First-principles data

The reaction SiH3(g) + H* → SiH4(g) (abstraction by a radical) at a surface C atom on H-covered diamond(001)-2×1 (1.01 nm² cell) was studied in RPBE//r2SCAN+rVV10 (remark: r2SCAN+rVV10 missed its lab check on barriers), where its barrier height referenced to the adsorbed state equals 0.79 eV, its relative energy of the transition state (zero = separated reactants) equals 0.87 eV, its E_b,rev referenced to the adsorbed products equals 0.19 eV and its overall reaction barrier, maximum energy rise from any state to a subsequent state, including product desorption equals 0.87 eV.

Within r2SCAN+rVV10, a substrate-free ZrO2 film 6 cation layers thick, cut parallel to the (101) plane of the tetragonal P42/nmc crystal (indexed on a 3.6 × 3.6 × 5.2 Å cell, bare, doped with 2 In for Zr and 1 O vacancy per 45 Å² cell, dopants in the middle layers) (remark: not checked against measurements; the doped film is only metastable) is found to have a mean Δ bond vector, doped vs undoped, cation layer 1 from the surface, symmetrized over both faces of 0.21 Å, a mean Δ bond vector, doped vs undoped, cation layer 2 from the surface, symmetrized over both faces of 0.28 Å and a mean Δ bond vector, doped vs undoped, cation layer 3 from the surface, symmetrized over both faces of 0.23 Å.

Within BEEF-vdW on rev-vdW-DF2 geometries, an ordered monolayer of the carboxylic acid C13H26O2 (R-COOH → RCOO* + H*, R = dodecyl, H* on a surface anion) on unmodified AlN (10-10) surface (remark: this kind of calculation missed its lab check) is found to have a grafting density giving the lowest per-molecule energy (of 2.59, 3.24 and 4.32) of 3.24 molecules/nm².

Within r2SCAN+rVV10, one Ar atom in vitreous InGaZnO4 (at one cell's bottleneck, in a ring of 3 Ga, 1 In, 1 Zn and 5 O atoms, centred 1.09 Å from the nearest atom of the undisturbed glass, closest contact Ar to O 2.53 Å) (remark: a learned potential made the glass; bonds of the glass change; a lower path may be missing; the top is approximate, as no saddle converged) is found to have a hop length d over the migration barrier of 3.8 Å, a max. net displacement of a matrix atom in the diffusion jump of 2.0 Å, a migration energy E_m for that individual jump from its shallower side, computed with coarser settings of 0.94 eV and an energy barrier for that single jump from its lower-energy side at coarser settings of 2.12 eV.

A Zn-on-Ga substitution complexed with a Fe-on-Ga substitution in gallium mononitride (net spin 4 μB at charge 0 and 5 μB at charge -1, in a metastable form at charge 0) was studied in DFT-HSE06 (remark: such values missed their lab check), where its 0 K emission peak width (FWHM) for capture of a CBM electron by the 0 charge state equals 0.40 eV.

the Sb_3 cluster on a 1T-HfS2 monolayer (unreacted with the surface) was studied in DFT-PBEsol (remark: the same calculation in r2SCAN+rVV10 missed its lab check), where its E_upright/heaped − E_flat equals 1.25 eV.

Al(CH3)2Cl2 adsorbed on Al-terminated D023-ZrAl3(110) was studied in optB88-vdW//rev-vdW-DF2 (remark: the same calculation in rev-vdW-DF2 missed its lab check), where its formation energy w.r.t. Al(s) + CH4(g) + HCl(g) + H2(g) equals -3.14 eV.

Within DFT-r2SCAN, substitutional Cu on the Si site at the Si-terminated CoSi2(111)/Ru(0001) coincidence interface (one solute atom per 0.86 nm², matched at 7:13 surface cells, rotated by 5.2°, Ru strained by 2% and 2%) (remark: not checked against measurements; an idealized interface, with no sites tried inside the Ru; the conductor would break within itself first) is found to have a free surface segregation energy, bulk CoSi2 substitutional site → CoSi2 fracture surface (negative when surface-bound) of -0.26 eV.

Within DFT-r2SCAN, an ordered alloy with platinum at a site fraction x = 1/16 on the ruthenium sublattice of elemental ruthenium (No. 194) (neutral Ru15Pt cell of symmetry P-6m2, in tension along [0001], other stresses relaxed) is found to have a ΔV/V_0 at 1% tensile strain of 0.5 %, a ΔV/V_0 at 2.5% tensile strain of 1.4 %, a ΔV/V_0 at 5% tensile strain of 3.0 %, a ΔV/V_0 at 7.5% tensile strain of 4.6 %, a ΔV/V_0 at 8.8% tensile strain of 5.4 % and a ΔV/V_0 at 10% tensile strain of 6.1 %.

The band of the Si-O stretch of OH bonded to Si (the higher in wavenumber of 2 such; one mode per cell) at the reacting site before the step O-H* + HfCl4 → O-HfCl3* + HCl on fully OH-passivated Si(111) (one group on each first-layer atom) (1.2 nm² cell) was studied in rev-vdW-DF2 (remark: an idealized termination), where its d_avg of the bonds involved in the stretching mode equals 1.688 Å.

a free-standing (001) film of 10 cation layers cut from rutile (P42/mnm) TiO2 (2×2 cell, with 2 × (O replaced by 2 Cl) on each face per 84 Å² cell) was studied in r2SCAN+rVV10 (remark: not checked against measurements), where its mean QTAIM charge of the cations in cation plane 1 from the surface (top and bottom averaged) equals 2.22 e, its mean QTAIM charge of the cations in cation plane 2 from the surface (top and bottom averaged) equals 2.30 e, its mean QTAIM charge of the cations in cation plane 3 from the surface (top and bottom averaged) equals 2.35 e, its mean QTAIM charge of the cations in cation plane 4 from the surface (top and bottom averaged) equals 2.36 e and its mean QTAIM charge of the cations in cation plane 5 from the surface (top and bottom averaged) equals 2.36 e.

Within HSE06 + transition-state theory with r2SCAN prefactors, a-In-W-O (In:W = 14:1) containing an H_i defect (156-atom sample no. 4) (remark: a learned potential made the glass; the activation energy is too high, to judge by measurements on In-Ga-Zn oxides) is found to have a log10 D (cm²/s) at 100 °C, q = +1 of -16.0, a log10 D (cm²/s) at 200 °C, q = +1 of -13.1, a log10 D (cm²/s) at 300 °C, q = +1 of -11.3 and a log10 D (cm²/s) at 400 °C, q = +1 of -10.0.

Within DFT-r2SCAN, wurtzite ZnO doped with 8.33% Be on the cation sites ((0001) film at +3% biaxial strain, one quasi-random Zn44Be4O48 cell) (remark: not checked against measurements) is found to have an electromechanical coupling coefficient k_t² of 15.7 %.

Within harmonic transition-state theory on optB88-vdW//rev-vdW-DF2, MoI4(ads) → MoI3(ads) + I(ads) on Mo(110) at a C2H5 precoverage of 3.6 nm⁻² (1.12 nm² cell) (remark: the same calculation in rev-vdW-DF2 missed its lab check on clean surfaces' barriers; the barrier may be too high, as the path starts above the reactants' lowest state; the saddle has no imaginary mode on a rigid slab; the layer rearranges into a higher form than its reference, and a lower one may exist; may be too fast, as any rise to the separated fragments isn't counted) is found to have a log10 of the reactive sticking probability at 300 °C, assuming no blocking by the layer of 0.0.

Within PBEsol ΔSCF on r2SCAN geometries, a Nb-on-Mo substitution complexed with a Cl-on-S substitution in 2H-moly disulfide (No. 194) (2H polytype, at the measured lattice, charge 0, atom: Mo with 5 S at 2.39 to 2.40 Å and 1 Cl at 2.47 Å, 2.5 Å from the defect) (remark: such values missed their lab check, which had only other elements) is found to have a Mo 3d XPS chemical shift relative to the defect-free host of 0.11 eV.

SiCl2I2(a) → SiClI2(a) + Cl(a) on Ti5Si3(0001)-Si/Ti was studied in harmonic transition-state theory on rev-vdW-DF2 (remark: this method missed its lab check on barriers; the program warned about an electronic state; it probably has a faster way to split; only an estimate, as no saddle converged; a reactant or product has no intact minimum), where its log10 of the reverse rate coefficient in s⁻¹ per surface site at 300 °C, for unit coverages of the reacting species equals -7.4.

Within r2SCAN-D4/SMD//B3LYP-D4 with 12 explicit outer waters, the complexation equilibrium [Ba(H2O)9]²⁺ + Br⁻ ⇌ [BaBr(H2O)8]⁺ + H2O in water (remark: the same calculation in ωB97M-V/SMD missed its lab check; the method's mean absolute error on like measurements is 2.9 log units) is found to have a common logarithm of the equilibrium binding constant at 25 °C of -0.8.

A Ga atom (bonded to 4 O; 3.77 Å from the defect) at an O vacancy holding two H (charge +2; as one H on metal and a hydroxyl; the missing O was bonded to 2 In and 1 Ga; nearest metals Ga at 1.8 Å, In at 2.3 Å, In at 2.9 Å, In at 3.7 Å and Ga at 3.7 Å) in amorphous In-Ga-O with In:Ga = 1:1 was studied in HSE06 on r2SCAN geometries (remark: such values missed their lab check; a learned potential made the glass), where its nuclear quadrupole coupling constant C_Q of ⁷¹Ga equals -21.9 MHz.

Within ωB97M-V/SMD//B3LYP-D4, aqueous Si-O scission with H3PO4 as the etching species (Si(OH)3-OSi(OH)3 cluster for SiO2) (no further explicit waters, etchant at 1 mol/L, associative path) (remark: this method missed its lab check) is found to have an electronic part (gas phase) of the Gibbs activation barrier at 25 °C of 72.0 kJ mol⁻¹, a ΔΔG‡_solv (continuum model, 25 °C) of 15.0 kJ mol⁻¹, a zero-point energy contribution to the Gibbs free energy of activation at 25 °C of -8.9 kJ mol⁻¹, a thermal enthalpy contribution to the Gibbs free energy of activation at 25 °C of -1.0 kJ mol⁻¹ and an entropic component of the activation free energy (−TΔS, 25 °C) of 2.6 kJ mol⁻¹.

MoO2Cl2(ads) → MoOCl2(ads) + O(ads) on Mo3Si(110) (Si termination, I precoverage 5.9 nm⁻²) (1.35 nm² cell) was studied in rev-vdW-DF2 (remark: this method missed its lab check on clean surfaces' barriers; the barrier may be far too high, as the path may not begin at the reactant's lowest pose; the saddle has no imaginary mode on a rigid slab; the layer rearranges into a higher form than its reference, and a lower one may exist), where its E_a from the adsorbed reactant equals 0.62 eV and its transition-state level on the energy profile, with the gas-phase reactant as zero equals -0.03 eV.

A Zn atom (neighbours O at 1.89, 1.95, 2.03 and 2.08 Å; nearest metal Ga at 2.99 Å; 3.84 Å from the defect) at interstitial H (charge +1; as a hydroxyl; nearest metals Ga at 2.3 Å, Zn at 2.3 Å, Ga at 2.7 Å, Ga at 3.0 Å and Ga at 3.6 Å) in amorphous Ga-Zn-O with Ga:Zn = 5:1 was studied in DFT-r2SCAN (remark: not checked against measurements; a learned potential made the glass; without the cell's charged background, about 0.2 eV higher per unit of positive charge; with the core hole its sign may differ), where its initial-state Zn 1s core-level binding energy shift relative to the Zn average in the defect-free film equals -0.10 eV and its initial-state Zn 1s core-level binding energy shift relative to the same atom in the defect-free structure equals -0.54 eV.

diffusion of In along the Cu(111)–Ru(0001) coincidence boundary (matched at 13:12 surface cells, rotated by 16.1°, Ru strained by -2.7% and -2.7%) was studied in RPBE (remark: the same calculation in r2SCAN missed its lab check; an idealized interface), where its ΔE for moving the solute from its most stable bulk Cu site to the segregation site (negative = downhill) equals -0.37 eV.

the reaction Ir(CH2CHCHCH2)(Cp)* + O* → Ir(CH2CHCHCH2)* + cyclo[CH(O)CHCHCHCH]* on Ir(111) precovered with 7.4 O per nm² (1.61 nm² cell) was studied in r2SCAN+rVV10//rev-vdW-DF2 (remark: the same calculation in rev-vdW-DF2 missed its lab check on clean surfaces' barriers; the barrier may be too high, as the path starts above the reactants' lowest state; the path may rise further; only an estimate, as no saddle converged), where its activation barrier from reactants adsorbed at infinite separation equals 2.53 eV.

Zn substituting for Ni at the Σ3 (111)[1-10] symmetric tilt grain boundary in CsCl-type NiAl (1.76 solute atoms per nm²) was studied in DFT-r2SCAN, where its smallest distance between an zinc atom and any nickel atom equals 2.30 Å, its smallest distance between an zinc atom and any aluminum atom equals 2.50 Å, its Bader charge on the zinc solute equals -1.04 e and its change in grain boundary normal expansion with respect to the clean boundary equals 0.05 Å.